First-principles data

La$_4$Ag$_2$N (C2/m, no. 12); r2SCAN meta-GGA; electrons per atom (filled shells, N 2p) 3.9; band centre from the Fermi level (filled shells, N 2p) -3.11 eV
BaPd$_6$Al$_{12}$ (R$\bar{3}$m, no. 166); r2SCAN meta-GGA; electrons per atom (filled shells, Ba 5p) 5.9; band centre from the Fermi level (filled shells, Ba 5p) -13.99 eV; electrons per atom (filled shells, Pd 4d) 9.3; band centre from the Fermi level (filled shells, Pd 4d) -4.62 eV; electrons per atom (filled shells, Al 3p) 2.2; band centre from the Fermi level (filled shells, Al 3p) -3.88 eV
NpIr$_5$P$_2$ (Immm, no. 71); r2SCAN meta-GGA; electrons per atom (filled shells, Np 6d) 2.7; band centre from the Fermi level (filled shells, Np 6d) -3.67 eV; electrons per atom (filled shells, Np 5f) 4.0; band centre from the Fermi level (filled shells, Np 5f) -1.34 eV; electrons per atom (filled shells, Ir 5d) 7.8; band centre from the Fermi level (filled shells, Ir 5d) -3.64 eV
Na2Ni2PtO6 (C2/m); r2SCAN+U; electrons per atom (filled shells, Ni 3d) 8.1; band centre from the valence band top (filled shells, Ni 3d) -3.55 eV; electrons per atom (filled shells, Pt 5d) 7.6; band centre from the valence band top (filled shells, Pt 5d) -3.77 eV; electrons per atom (filled shells, O 2p) 5.0; band centre from the valence band top (filled shells, O 2p) -3.53 eV